* reduced-density amorphous InGaZnO4 (ρ = 4.75 g cm⁻³), Zn atom (bonded to 4 O; to 5 O without the defect; 2.60 Å from the defect) at an O vacancy holding two H (charge +2; as one H on metal and a hydroxyl; the missing O was bonded to 2 In, 1 Ga and 1 Zn; nearest metals Ga at 1.9 Å, In at 2.2 Å, In at 2.6 Å, Zn at 2.6 Å and Zn at 3.5 Å): r2SCAN (remark: such values missed their lab check; a learned potential made the glass) ⁶⁷Zn quadrupole coupling constant (C_Q) -44.7 MHz, quadrupole asymmetry parameter η 0.77